Relaxed structures from a DFT study of these cases:
- the reaction Pb* + F* + H2(g) → PbH* + HF(g) at a top Pb atom (originally bonded to 7 F) on β-PbF2(111)
- the reaction PbH* + F* → Pb vacancy + PbHF(g) at a top Pb atom (originally bonded to 7 F) on β-PbF2(111)
- the reaction Pb* + 2 F* → Pb vacancy + PbF2(g) at a top Pb atom (originally bonded to 7 F) on β-PbF2(111)
- the reaction Pb* + 2 F* + H2(g) → Pb vacancy + PbHF(g) + HF(g) at a top Pb atom (originally bonded to 7 F) on β-PbF2(111)
- the etch reaction PbF2(s) + H2(g) → PbHF(g) + HF(g) of bulk PbF2 (Fm-3m)
- the reaction Pb* + F* + SiH4(g) → PbH* + SiH3F(g) at a top Pb atom (originally bonded to 7 F) on β-PbF2(111)
- the reaction Pb* + 2 F* + SiH4(g) → Pb vacancy + PbHF(g) + SiH3F(g) at a top Pb atom (originally bonded to 7 F) on β-PbF2(111)
- a top Pb atom (originally bonded to 7 F) carrying 1 H (the surface has 1 F fewer) on β-PbF2(111)

They can include metastable forms and reference structures, such as a clean host or a free molecule. Learned potentials proposed many of the starting structures, and made any amorphous part.

A slab (53 F, 1 H and 27 Pb atoms), relaxed in r2SCAN+rVV10 with the first 18 atoms held:
81
Lattice="12.4969 0 0 6.2484 10.8226 0 0 0 27.5" pbc="T T F"
F 4.166 0.001 6.001
F 8.331 0.001 6
F 12.496 0.004 6
F 2.083 3.609 6.001
F 6.249 3.609 6
F 10.413 3.61 6.001
F 4.167 7.217 6
F 8.331 7.219 6
F 12.497 7.216 6.001
Pb 4.162 2.405 6.655
Pb 8.329 2.406 6.654
Pb 12.493 2.402 6.655
Pb 6.244 6.012 6.654
Pb 10.411 6.012 6.655
Pb 14.575 6.012 6.655
Pb 8.329 9.618 6.656
Pb 12.495 9.621 6.655
Pb 16.66 9.619 6.654
F 6.249 1.204 7.549
F 10.415 1.205 7.549
F 4.166 4.812 7.546
F 8.332 4.812 7.549
F 12.497 4.813 7.547
F 6.248 8.42 7.547
F 10.412 8.42 7.549
F 14.581 8.418 7.544
F 2.082 1.204 7.551
F 4.165 2.404 9.111
F 8.329 2.406 9.113
F 12.494 2.406 9.112
F 6.249 6.008 9.112
F 10.413 6.01 9.113
F 14.578 6.012 9.109
F 8.328 9.617 9.121
F 12.496 9.625 9.111
F 16.659 9.626 9.112
Pb 2.081 1.2 10.027
Pb 6.246 1.204 10.025
Pb 10.414 1.204 10.025
Pb 4.167 4.811 10.011
Pb 8.33 4.811 10.025
Pb 12.495 4.811 10.014
Pb 6.247 8.418 10.031
Pb 10.41 8.418 10.029
Pb 14.579 8.423 10.009
F 4.166 0.003 10.933
F 12.488 0.006 10.931
F 2.082 3.607 10.928
F 6.243 3.612 10.938
F 10.42 3.613 10.941
F 8.332 7.205 10.93
F 12.501 7.214 10.924
F 16.649 7.21 10.917
F 14.579 10.821 10.935
F 2.082 1.194 12.5
F 6.249 1.2 12.501
F 10.411 1.204 12.502
F 4.144 4.824 12.49
F 8.329 4.808 12.503
F 12.523 4.828 12.494
F 10.384 8.438 12.494
F 14.581 8.4 12.486
F 6.313 8.457 12.485
Pb 8.331 0.007 13.39
Pb 6.251 3.615 13.391
Pb 10.415 3.61 13.392
Pb 14.579 3.614 13.382
Pb 8.321 7.225 13.396
Pb 12.526 7.197 13.385
Pb 16.594 7.181 13.39
Pb 6.246 10.806 13.396
Pb 10.413 10.816 13.396
F 4.151 2.421 14.04
F 8.333 2.409 14.043
F 12.509 2.425 14.039
F 6.235 6.003 14.042
F 10.436 6.011 14.039
H 14.61 6.063 14.031
F 12.506 9.605 14.044
F 16.649 9.611 14.043
F 8.334 9.627 14.078

A slab (53 F, 1 H and 27 Pb atoms), relaxed in r2SCAN+rVV10 with the first 18 atoms held:
81
Lattice="12.4969 0 0 6.2484 10.8226 0 0 0 27.5" pbc="T T F"
F 4.166 0.001 6.001
F 8.331 0.001 6
F 12.496 0.004 6
F 2.083 3.609 6.001
F 6.249 3.609 6
F 10.413 3.61 6.001
F 4.167 7.217 6
F 8.331 7.219 6
F 12.497 7.216 6.001
Pb 4.162 2.405 6.655
Pb 8.329 2.406 6.654
Pb 12.493 2.402 6.655
Pb 6.244 6.012 6.654
Pb 10.411 6.012 6.655
Pb 14.575 6.012 6.655
Pb 8.329 9.618 6.656
Pb 12.495 9.621 6.655
Pb 16.66 9.619 6.654
F 6.254 1.204 7.545
F 10.415 8.421 7.545
F 2.072 1.21 7.552
F 10.412 1.214 7.553
F 4.172 4.838 7.622
F 8.342 4.801 7.557
F 12.485 4.806 7.558
F 6.237 8.415 7.565
F 14.591 8.409 7.572
F 4.162 2.33 9.073
F 8.328 2.391 9.087
F 12.484 2.384 9.085
F 6.329 5.992 9.12
F 14.511 5.975 9.119
F 10.402 6.068 9.074
F 8.387 9.618 9.075
F 12.445 9.619 9.068
F 16.671 9.71 9.119
Pb 2.098 1.228 9.992
Pb 6.219 1.207 9.973
Pb 10.409 1.2 10.013
Pb 8.33 4.822 10.011
Pb 12.498 4.827 10.01
Pb 6.227 8.388 10.039
Pb 10.421 8.426 9.952
Pb 14.591 8.367 10.04
Pb 4.191 4.869 10.14
F 16.671 7.277 10.37
F 6.434 3.498 10.831
F 14.332 3.476 10.896
F 12.44 7.225 10.939
F 8.312 0.035 10.99
F 12.477 0.079 10.979
F 10.411 3.594 11.04
F 8.403 7.209 10.998
F 10.429 10.792 11.009
F 15.282 5.679 12.047
F 5.619 5.719 12.153
F 4.158 2.942 12.265
F 14.52 8.444 12.533
F 6.351 8.565 12.503
F 1.969 1.079 12.559
F 10.385 1.112 12.568
F 6.35 1.159 12.554
F 8.298 4.804 12.566
F 12.541 4.863 12.569
F 10.207 8.575 12.582
Pb 6.187 3.652 13.187
Pb 0.071 0.065 13.344
Pb 8.217 0.068 13.342
Pb 14.529 3.727 13.274
Pb 8.35 7.309 13.321
Pb 10.366 10.804 13.338
Pb 10.358 3.619 13.393
Pb 12.549 7.228 13.377
Pb 3.999 6.773 13.609
F 12.504 2.413 13.902
F 10.35 6.105 13.884
F 8.344 2.357 14.006
F 12.381 9.687 14
F 8.377 9.663 14.158
H 4.347 4.957 14.381
F 14.369 6.143 14.479

A slab (53 F, 1 H and 27 Pb atoms), relaxed in r2SCAN+rVV10 with the first 18 atoms held:
81
Lattice="12.4969 0 0 6.2484 10.8226 0 0 0 27.5" pbc="T T F"
F 4.166 0.001 6.001
F 8.331 0.001 6
F 12.496 0.004 6
F 2.083 3.609 6.001
F 6.249 3.609 6
F 10.413 3.61 6.001
F 4.167 7.217 6
F 8.331 7.219 6
F 12.497 7.216 6.001
Pb 4.162 2.405 6.655
Pb 8.329 2.406 6.654
Pb 12.493 2.402 6.655
Pb 6.244 6.012 6.654
Pb 10.411 6.012 6.655
Pb 14.575 6.012 6.655
Pb 8.329 9.618 6.656
Pb 12.495 9.621 6.655
Pb 16.66 9.619 6.654
F 2.077 1.218 7.531
F 6.235 8.416 7.536
F 6.255 1.198 7.56
F 10.412 1.209 7.56
F 4.164 4.818 7.557
F 8.344 4.806 7.564
F 12.493 4.811 7.577
F 10.421 8.412 7.551
F 14.583 8.417 7.6
F 4.175 2.373 9.083
F 8.31 2.401 9.105
F 12.489 2.399 9.111
F 6.289 5.998 9.107
F 10.416 6.035 9.118
F 14.568 6.008 9.052
F 8.351 9.63 9.056
F 12.46 9.627 9.114
F 16.655 9.651 9.135
Pb 2.082 1.196 9.965
Pb 6.245 1.205 9.999
Pb 10.399 1.2 10.038
Pb 8.327 4.808 10.031
Pb 12.538 4.833 10.045
Pb 4.114 4.853 10.003
Pb 6.25 8.428 10.021
Pb 10.399 8.432 9.993
Pb 14.605 8.332 10.091
F 4.26 7.245 10.657
F 2.081 3.502 10.763
F 12.385 7.267 10.914
F 4.178 0.026 10.999
F 8.302 0.042 10.996
F 12.473 0.063 10.955
F 6.304 3.569 10.988
F 10.411 3.599 10.989
F 8.336 7.182 10.978
F 14.703 6.022 11.875
F 1.995 1.072 12.496
F 4.348 4.773 12.489
F 12.383 4.81 12.548
F 10.484 8.412 12.55
F 6.374 8.531 12.474
F 6.335 1.145 12.572
F 10.402 1.174 12.55
F 8.318 4.818 12.561
F 14.609 8.588 12.596
Pb 14.593 3.772 13.263
Pb 16.346 6.896 13.322
Pb 12.392 7.24 13.309
Pb 4.141 0.025 13.411
Pb 0.128 0.077 13.352
Pb 8.206 0.082 13.39
Pb 6.291 3.642 13.429
Pb 10.427 3.608 13.408
Pb 8.218 7.228 13.397
F 4.094 2.425 13.904
F 12.57 2.415 14
F 6.21 6.016 14.045
F 10.444 6.067 14.022
F 8.328 2.392 14.103
F 12.48 9.64 14.069
F 8.33 9.685 14.119
H 15.095 5.699 14.495

A slab (53 F, 1 H and 27 Pb atoms), relaxed in r2SCAN+rVV10 with the first 18 atoms held:
81
Lattice="12.4969 0 0 6.2484 10.8226 0 0 0 27.5" pbc="T T F"
F 4.166 0.001 6.001
F 8.331 0.001 6
F 12.496 0.004 6
F 2.083 3.609 6.001
F 6.249 3.609 6
F 10.413 3.61 6.001
F 4.167 7.217 6
F 8.331 7.219 6
F 12.497 7.216 6.001
Pb 4.162 2.405 6.655
Pb 8.329 2.406 6.654
Pb 12.493 2.402 6.655
Pb 6.244 6.012 6.654
Pb 10.411 6.012 6.655
Pb 14.575 6.012 6.655
Pb 8.329 9.618 6.656
Pb 12.495 9.621 6.655
Pb 16.66 9.619 6.654
F 2.081 1.215 7.55
F 6.239 8.41 7.536
F 10.421 8.408 7.531
F 6.247 1.212 7.56
F 10.415 1.218 7.563
F 4.166 4.816 7.601
F 8.333 4.808 7.559
F 12.493 4.812 7.578
F 14.584 8.414 7.555
F 4.152 2.372 9.114
F 8.316 2.392 9.105
F 12.515 2.396 9.116
F 6.268 5.993 9.135
F 10.404 6.01 9.113
F 14.569 6.007 9.055
F 8.347 9.633 9.057
F 12.473 9.647 9.081
F 16.667 9.664 9.106
Pb 2.086 1.182 9.993
Pb 6.246 1.203 9.999
Pb 10.409 1.204 10.031
Pb 8.32 4.801 10.04
Pb 12.536 4.839 10.046
Pb 6.255 8.415 10.023
Pb 10.408 8.422 9.966
Pb 14.59 8.36 10
Pb 4.104 4.876 10.091
F 4.234 7.283 10.665
F 12.408 7.268 10.758
F 2.071 3.486 10.917
F 4.193 0 10.999
F 12.471 0.022 10.977
F 8.324 0.068 10.985
F 6.268 3.562 10.995
F 10.401 3.611 10.989
F 8.371 7.166 10.955
F 14.642 6.11 11.891
F 2.11 1.266 12.55
F 10.254 8.41 12.495
F 6.404 8.469 12.475
F 14.639 8.595 12.486
F 10.413 1.187 12.56
F 6.243 1.307 12.571
F 12.436 4.709 12.551
F 4.328 4.752 12.598
F 8.295 4.817 12.55
Pb 2.051 3.508 13.307
Pb 12.656 7.145 13.264
Pb 16.232 7.107 13.324
Pb 8.38 0.022 13.428
Pb 6.255 3.459 13.392
Pb 10.421 3.62 13.409
Pb 8.462 7.287 13.353
Pb 6.204 10.721 13.397
Pb 10.422 10.788 13.411
F 12.48 9.55 13.9
F 12.556 2.403 14.022
F 10.453 6.07 13.999
F 16.644 9.583 14.044
F 4.173 2.38 14.066
F 8.317 2.408 14.106
F 8.384 9.589 14.12
H 14.563 6.639 14.503

A molecule (1 F, 1 H and 1 Pb atoms), relaxed in r2SCAN+rVV10:
3
pbc="F F F"
Pb 0.506 -0.055 0.745
H -0.015 1.42 -0.265
F -0.492 -1.365 -0.481
